First-principles data

amorphous InGaZnO$_{4}$ (a-InGaZnO$_{4}$), Zn atom (bonded to 5 O at 1.93 to 2.38 Å), defect-free, quenched sample 7 by DFT (r2SCAN) (remark: such values missed their lab check; a learned potential made the glass) => ⁶⁷Zn quadrupole coupling constant (C_Q) 21.5 MHz, electric-field-gradient (EFG) asymmetry η 0.55